AuAgS4 (P2/c), +2% biaxial strain in the (001) plane | r2SCAN meta-GGA | mean atomic volume: 21.4 Å3/atom
trigonal Sr<sub>6</sub>IrO (P-31m, no. 162) | HISS | density of states within about 0.2 eV of the Fermi energy: 0.561 states/eV per atom
rhombohedral Mg<sub>3</sub>CdSnO<sub>6</sub> (R3m, no. 160) | PET-OMat-S (machine-learned potential) | G<sub>VRH</sub>: 26.78 GPa | Hill-averaged Young's modulus: 73.89 GPa | stiffness matrix element C11: 147.0 GPa | stiffness matrix element C12: 101.0 GPa | stiffness matrix element C13: 59.35 GPa | stiffness matrix element C33: 187.7 GPa
Ta2W3Ti2 (R-3m) | r2SCAN+SOC | mean atomic volume: 16.5 Å3/atom
TiNi6Si (P4/mmm) | rMS-RPBEl | mean atomic volume: 11.0 Å3/atom
tetragonal Mn<sub>4</sub>PdAl<sub>5</sub> (P4/mmm, no. 123) | DFT (PBEsol) | density ρ: 5.910 g/cm3 | mean nearest-neighbor separation: 2.575 Å | unit-cell parameter a: 2.774 Å | cell parameter along the c axis: 16.84 Å | mean radius of the first coordination shell around the manganese site: 2.674 Å
tetragonal SrNi<sub>2</sub>GaAl (I-4m2, no. 119) | DFT (PBEsol) | density of states within about 0.2 eV of the Fermi energy: 0.637 states/eV per atom | G<sub>VRH</sub>: 33.54 GPa | Hill-averaged Young's modulus: 89.05 GPa | stiffness matrix element C11: 126.8 GPa | stiffness matrix element C12: 54.38 GPa | stiffness matrix element C13: 72.02 GPa
W2VCo2Si4 (P3m1) | DFT (PBEsol) | lowest Γ-point phonon frequency excluding acoustic modes (imaginary reported as negative): 43.66 1/cm
cubic Ti<sub>15</sub>Ru (Pm-3m, no. 221) | r2SCAN meta-GGA | density ρ: 5.029 g/cm3 | mean nearest-neighbor separation: 2.711 Å | unit-cell parameter a: 6.467 Å | mean radius of the first coordination shell around the titanium site: 2.936 Å
hexagonal SrAl<sub>6</sub>Zn<sub>4</sub> (P-6m2, no. 187) | DFT (PBEsol) (remark: without LO-TO splitting) | highest optical phonon frequency at Γ: 310 1/cm
BaLa2Pt (R-3m) | DFT (PBEsol) | mean atomic volume: 38.7 Å3/atom
trigonal Ga<sub>3</sub>B<sub>3</sub>As<sub>4</sub>Bi<sub>2</sub> (P3m1, no. 156), +1.5% uniaxial strain along [11-20] | PET-OMAD-S (machine-learned potential) | energy relative to the unstrained structure: 1.560 meV per atom | uniaxial stress (tension positive): 1.622 GPa
orthorhombic Ir<sub>3</sub>NiSi<sub>2</sub> (Fmmm, no. 69) | r2SCAN-L (remark: doubtful: it includes the strain energy of another functional's geometry) | enthalpy of formation: -0.46 eV per atom
BaLa2MgS5 (I4/mcm), +2% uniaxial strain along [110], other dimensions held | HSE06 hybrid DFT | calculated minimum direct band gap: 2.357 eV
MnCoPd2Ni2 (P2/m) | PBEsol+DMFT | long-time d-shell moment in the paramagnet (maximum over sites): 3.625 Bohr magnetons | maximum instantaneous local moment of a d shell: 3.769 Bohr magnetons
monoclinic ZrTiAg<sub>8</sub> (C2/m, no. 12) | MS-B86bl | density of states within about 0.2 eV of the Fermi energy: 0.482 states/eV per atom